Simulation summary

Formula	Symmetry	System	Method	Remark	γ_surf [J/m2]
Ta₂Mo₃(101) slab	P4/mmm	12.5 Å thick film	r2SCAN+SOC	doubtful: it includes the strain energy of another functional's geometry	3.52
Ru	R-3m	(0001) surface, 4.3 Å film	PET-MAD-S 1.6 (machine-learned potential)	-	2.54